First-principles data

Task: estimate the PBEsol on r2SCAN+rVV10 geometries result for anatase TiO2 with 1 Si for Ti in 8 formula units ((101) film at -2% biaxial strain, space group Cm, the ideal anatase cell's axes) (remark: not checked against measurements).
Answer: mean Born effective charge of Ti along a 6.07 e, mean Born effective charge of Ti along b 6.37 e, mean Born effective charge of Ti along c 5.48 e, mean Born effective charge of Si along a 4.82 e, mean Born effective charge of Si along b 4.90 e and mean Born effective charge of Si along c 4.36 e

Task: estimate the HISS result for an O vacancy near the interface of amorphous Al2O3 on amorphous InGaZn4O7 (2.6 Å into the amorphous InGaZn4O7 from interface 2, at a site bonded to 3 In) (remark: one site in one model; a metastable level in HSE06; the glass itself may hold the carrier; not converged with the cell's size; a lower structure may be missing; the same calculation in HSE06 missed its lab check).
Answer: transition level above valence band of amorphous InGaZn4O7 (+2/+1) 3.12 eV